LaBiAl2O6 (P42/mcm) was studied in r²SCAN0 (remark: doubtful: it includes the strain energy of another functional's geometry), where its E − E(I-42m ordering) equals 4.551 meV atom⁻¹.